Formula, Symmetry, System, Theory, Result
monoclinic BiSnBS4(10-1) slab, P21, "top layer SnS, then 2 S, from the bulk band edges", r2SCAN+rVV10, electron affinity 3.65 eV
monoclinic ordered Hf0.5Zr0.5O2, Pc, "nearest-neighbor Sr_Hf–La_Zr pair, alloy with ordered site occupancy", r2SCAN, "binding energy E_b (La_Zr^0 + Sr_Hf^0 -> (La_Zr–Sr_Hf)^0, isolated defects minus complex) 0.35 eV; binding energy E_b (La_Zr^- + Sr_Hf^0 -> (La_Zr–Sr_Hf)^-, isolated defects minus complex) 0.32 eV; binding energy E_b (La_Zr^- + Sr_Hf^2- -> (La_Zr–Sr_Hf)^3-, isolated defects minus complex) -0.18 eV"
orthorhombic ordered CdTe0.25Se0.75, Pmm2, -, r2SCAN+rVV10, atomic volume 29.8 A^3/atom
rhombohedral NaHf2(AsO4)3, R-3c, "N_O center, on the 36f position with (x, y, z) = (0.01, 0.19, 0.19)", r2SCAN with HSE06 band edges, trap level E_t − E_v (+/0) 1.55 eV; trap depth E_c − E_t (+/0) 4.65 eV; trap level E_t − E_v (0/-) 2.63 eV; trap depth E_c − E_t (0/-) 3.56 eV